DFT results

| Crystal | Case | Method | Remark | Result |
|---|---|---|---|---|
| AlN | substitutional boron impurity at the aluminum site, charge 0, atom: N with 4 Al at 1.87 to 1.88 Å, 3.1 Å from the defect | r²SCAN | - | QTAIM atomic charge of N in the ground state -2.39 e; Bader charge difference Δq of N (defective minus pristine crystal) 0.01 e |
| bare amorphous InGaZnO4 | N atom (in C2H6N; bonded to 2 C, and to Ga of the surface) of the adsorbed product of the step Ta(NMe2)5 → Ta(NMe2)4* + NMe2*, coverage 0.86 per nm² | r2SCAN on r2SCAN+rVV10 geometries | one small patch, and a learned potential made the glass; the product may have lower forms | atoms-in-molecules (AIM) charge on N in the ground state -1.24 e; Q_Bader of N (final state, incl. core-hole charge) -1.17 e; change in adsorbate Bader electron population from the ground state to the core-hole state (overestimates electron transfer) 0.27 |
| bare CoSi2(111), ending in a Si-Co-Si trilayer | N atom (bonded to 2 C and Sn, and to Si of the surface; N-C 1.48 to 1.49 Å, N-Sn 2.33 Å, N-surface Si 1.94 Å) of intact adsorbed Sn(NMe2)4, coverage 0.91 per nm² | r2SCAN on r2SCAN+rVV10 geometries | partly dissociated, with a bond stretched by over 18%; at best metastable, as a reacted form is lower | atoms-in-molecules (AIM) charge on N in the ground state -1.41 e; Q_Bader of N (final state, incl. core-hole charge) -1.28 e; change in adsorbate Bader electron population from the ground state to the core-hole state (overestimates electron transfer) 0.56 |
| β-Si3N4(0001) with 6.0 NH2 and 6.0 NH per nm² | surface N atom (bonded to 2 Si, and to Hf of the adsorbate; 1.5 Å below the adsorbate-free surface's top heavy atom) beside the adsorbed product of the step N-H* + HfI4 → N-HfI3* + HI, coverage 0.67 per nm² | r2SCAN on r2SCAN+rVV10 geometries | the product may have lower forms | atoms-in-molecules (AIM) charge on N in the ground state -2.10 e; Q_Bader of N (final state, incl. core-hole charge) -1.61 e |